double perovskite Sr₂CrSbO₆ (space group I4/m, tetragonal) by r2SCAN+U => modulus of the Cr atomic spin moment with SO coupling 2.43 μB
YCmO4 (space group R-3m) by DFT-r2SCAN => magnitude of the Cm spin magnetic moment with spin-orbit coupling 5.15 μB, modulus of the O atomic spin moment with SO coupling 0.21 μB, total spin magnetization with SOC 4.85 μB per formula unit
Ac₂NiNpO₈ (space group P1̄, triclinic) by r2SCAN+U => modulus of the Ni atomic spin moment with SO coupling 0.86 μB, total spin magnetization with SOC 1.00 μB per formula unit
KPuIrO₆ (space group Imma, orthorhombic) by r2SCAN+U => modulus of the Pu atomic spin moment with SO coupling 2.08 μB, modulus of the Ir atomic spin moment with SO coupling 0.46 μB, modulus of the O atomic spin moment with SO coupling 0.15 μB, total spin magnetization with SOC 0.85 μB per formula unit
YFe₆Sn₆ (space group P6/mmm, hexagonal) by DFT-r2SCAN => modulus of the Fe atomic spin moment with SO coupling 2.73 μB
Bi2MgRuO6 (space group P21/c) by DFT-r2SCAN => modulus of the Ru atomic spin moment with SO coupling 1.06 μB
CdInPuBr₆ (space group P3̄1c, trigonal) by r2SCAN+rVV10 => modulus of the Pu atomic spin moment with SO coupling 4.65 μB, total spin magnetization with SOC 4.86 μB per formula unit
Am₂MoN₄ (space group Fddd, orthorhombic) by DFT-r2SCAN => modulus of the Am atomic spin moment with SO coupling 5.23 μB, total spin magnetization with SOC 11.69 μB per formula unit